Calculated properties

| Formula | Space group | Method | Remark | net magnetic moment μ [μB per atom] | observed |
|---|---|---|---|---|---|
| ScAl$_3$N$_4$ | Cm, no. 8 | r²SCAN | - | 0.00 | - |
| Ti$_{47}$VBeGe$_{47}$ | Pm, no. 6 | r²SCAN | the magnetic order is undecided | 0.00 | - |
| Ba7Mg2Nb6O24 | R-3m | HSE06 | - | 0.00 | - |
| Bi$_3$InS$_6$ | R3m, no. 160 | HSE06+D3 | - | 0.00 | - |
| Ag$_2$MgSiSe$_4$ | I$\bar{4}$, no. 82 | r2SCAN+rVV10 | - | 0.00 | - |
| Rb$_3$In$_4$I$_7$ | R3, no. 146 | HSE06 | - | 0.00 | - |
| TlInTeO6 | P42nm | r2SCAN+rVV10 | - | 0.00 | - |
| BaAu$_2$Te$_2$ | Fmmm, no. 69 | r2SCAN+rVV10 | - | 0.00 | - |
| BaZrO3 | P63/mmc | r²SCAN | - | 0.00 | - |
| Fe5Ge4 | I4/m | r²SCAN | - | 1.14 | - |
| Pd$_5$Cd | C2/m, no. 12 | LDA | - | 0.00 | - |
| CsAg$_2$PaTe$_4$ | C2/m, no. 12 | r²SCAN | - | 0.00 | - |
| Ta3Ge2C2 | P63/mmc | r²SCAN | - | 0.00 | - |
| NiCr$_2$O$_4$ | P4$_3$2$_1$2, no. 96 | r2SCAN+U | the magnetic order is undecided | 0.14 | NiCr2O4 (spinel): saturation moment per atom 0.0471 μB (4.2 K, at 10 kOe) |
| Tl$_3$Ni$_6$S$_8$ | Amm2, no. 38 | r²SCAN | - | 0.00 | - |
| LiTlZr$_2$S$_4$ | R$\bar{3}$m, no. 166 | r²SCAN | - | 0.00 | - |
| Hf$_3$Zr$_2$Ti$_2$N$_8$ | C2/m, no. 12 | r²SCAN | - | 0.00 | - |
| NiGeSb$_2$ | P2$_1$/c, no. 14 | r²SCAN | - | 0.00 | - |
| LiNbO3-type MgTiO3 | R3c | HSE06 | - | 0.00 | - |
| ScHf2TiC4 | R-3m | r²SCAN | - | 0.00 | - |
| BaLaAlHfO$_6$ | F$\bar{4}$3m, no. 216 | r²SCAN | - | 0.00 | - |
| K$_2$ZnTe$_2$ | Ibam, no. 72 | r2SCAN+rVV10 | - | 0.00 | - |
| BaPd$_3$Al$_2$ | P6/mmm, no. 191 | r²SCAN | - | 0.00 | - |
| NaBa$_3$PS$_3$Br$_4$ | P6$_3$, no. 173 | r2SCAN+rVV10 | - | 0.00 | - |
| Sc5Os4In | P4/m | r²SCAN | - | 0.00 | - |
| Sc$_{18}$Sn$_4$N$_{17}$ | R$\bar{3}$m, no. 166 | r2SCAN+rVV10 | - | 0.00 | - |
| SrLa$_{12}$Sn$_2$TcO$_{24}$ | R$\bar{3}$, no. 148 | r²SCAN | the magnetic order is undecided | 0.12 | - |
| BiRe$_2$O$_6$ | C2/c, no. 15 | r2SCAN+rVV10 | - | 0.00 | - |
| NaW$_3$C$_2$N$_2$ | R3m, no. 160 | r²SCAN | - | 0.00 | - |
| Ge$_3$SbAs$_2$ | C2/m, no. 12 | r2SCAN+rVV10 | - | 0.00 | - |
| RhPd$_2$As$_6$ | Pbca, no. 61 | r²SCAN | - | 0.00 | - |
| TiNiAu | P4/nmm, no. 129 | vdW-DF-cx | - | 0.00 | - |